First-principles data

Q: What does r2SCAN+D3(BJ) give for a free-standing 2D crystal of SnS2?
A: The electron affinity is 5.13 eV.

Task: estimate the revPBE result for a free-standing 2D crystal of InS (parallel-stacked bilayer, S on top of S).
Answer: electron affinity 4.52 eV